Simulation summary

LAK ΔSCF on r²SCAN geometries gives a Ga atom (with a share of the trapped electrons; neighbours O at 1.96, 2.05 and 2.11 Å; nearest metal Zn at 2.54 Å; 3.35 Å from the defect) at an O vacancy (charge 0; the missing O was bonded to 2 Ga and 1 Zn; nearest metals Ga at 1.1 Å, Zn at 2.1 Å, Ga at 2.8 Å, Ga at 3.0 Å and Ga at 3.2 Å) in amorphous InGaZnO4 (remark: not checked against measurements; a learned potential made the glass) a Ga 2p chemical shift in binding energy, referenced to the average of all Ga sites in the defect-free film of -0.28 eV.